First-principles data

| formula | symmetry | case | method | formation energy [eV/atom] |
|---|---|---|---|---|
| cubic DyPd₂In | Fm-3m | - | r2SCAN | -0.89 |
| LaCuZn4 | P-6m2 | - | r2SCAN | -0.34 |
| hexagonal BaPtZn₄ | P-6m2 | - | r²SCAN+rVV10 | -0.36 |
| tetragonal K₂TlF₃ | I4/mmm | - | r²SCAN+rVV10 | -2.58 |
| tetragonal CaBiO₂Br | I4mm | - | r²SCAN+rVV10 | -2.16 |
| tetragonal Sr₂In | I4/mmm | spin polarisation off | r2SCAN | -0.39 |
| monoclinic Ca₃YBC₅ | Pm | - | r2SCAN | -0.35 |
| CsLaS6 | P4/nbm | - | r2SCAN | -1.07 |
| tetragonal PbSn | P4/mmm | - | r²SCAN+rVV10 | 0.10 |
| rhombohedral Ca₁₃Mg₈Te₇O₄₂ | R3 | - | r2SCAN | -2.50 |
| tetragonal Ru₄Al₂SiB₂ | P4/mmm | - | r2SCAN | -0.55 |
| LiMgF3 | P21/c | - | PBEsol | -3.28 |